Computed values

Calculations on the (101) surface plane of Nb<sub>2</sub>Si in No. 140 (3.9 Å slab) with PBEsol yield a specific surface energy of 2.49 J/m^2. Calculations on the (101) surface plane of Ag<sub>2</sub>HgBr<sub>4</sub> in No. 121 (10.7 Å slab) with r²SCAN+SOC (remark: doubtful: it includes the strain energy of another functional's geometry) yield a specific surface energy of 0.11 J/m^2. Calculations on the (11-20) surface plane of Ti<sub>2</sub>Ru<sub>4</sub>PtAl<sub>3</sub> in No. 160 (8.5 Å slab) with PET-OMat-S (machine-learned potential) yield a specific surface energy of 2.29 J/m^2. Calculations on the (10-10) surface plane of LiIrF<sub>6</sub> in No. 148 (4.5 Å slab) with LDA (remark: doubtful: it includes the strain energy of another functional's geometry) yield a specific surface energy of 0.28 J/m^2. Calculations on the (0001) surface plane of La<sub>2</sub>Pd<sub>6</sub>Zn in No. 164 (11.7 Å slab) with BEEF-vdW (remark: doubtful: it includes the strain energy of another functional's geometry) yield a specific surface energy of 0.88 J/m^2. With PBEsol, we obtain for the (101) surface plane of Hf<sub>5</sub>Te<sub>4</sub> in No. 87 (14.1 Å slab) a specific surface energy of 1.36 J/m^2. With r²SCAN+rVV10, we obtain for the (100) surface plane of In<sub>3</sub>Ga<sub>2</sub>As<sub>2</sub>Sb<sub>3</sub> in No. 119 (6.6 Å slab) a specific surface energy of 0.65 J/m^2. Calculations on the (100) surface plane of Ag<sub>2</sub>Zn<sub>2</sub>Sn in No. 127 (11.7 Å slab) with HSE06 (remark: doubtful: it includes the strain energy of another functional's geometry) yield a specific surface energy of 0.58 J/m^2. Calculations on the (001) surface plane of MoRu<sub>6</sub>Al<sub>5</sub> in No. 71 (6.3 Å slab) with vdW-DF3-opt2 (remark: doubtful: it includes the strain energy of another functional's geometry) yield a specific surface energy of 2.55 J/m^2. With r2SCAN, we obtain for the (010) surface of La3Ni4Ga2 in C2/m (4.2 Å film) a specific surface energy of 1.14 J/m^2. With r2SCAN, we obtain for the (100) surface plane of YCo<sub>2</sub>P<sub>2</sub> in No. 129 (7.7 Å slab) a specific surface energy of 1.54 J/m^2. Calculations on the (100) surface plane of Zr<sub>8</sub>Cu in No. 139 (4.7 Å slab) with HSE06 (remark: doubtful: it includes the strain energy of another functional's geometry) yield a specific surface energy of 1.83 J/m^2. Calculations on the (100) surface plane of Co<sub>3</sub>Ag<sub>2</sub>Al in No. 12 (4.1 Å slab) with WC (remark: doubtful: it includes the strain energy of another functional's geometry) yield a specific surface energy of 2.06 J/m^2. Calculations on the (010) surface plane of Ti<sub>4</sub>MoBi in No. 12 (3.4 Å slab) with r2SCAN yield a specific surface energy of 1.88 J/m^2. With HSE06, we obtain for the (101) surface of NiBi4 in P4/nbm (9.0 Å film) (remark: doubtful: it includes the strain energy of another functional's geometry) a specific surface energy of 0.32 J/m^2. With EAM (force field), we obtain for the (010) surface plane of NiCu<sub>4</sub>Al<sub>2</sub> in No. 8 (8.9 Å slab) a specific surface energy of 1.47 J/m^2.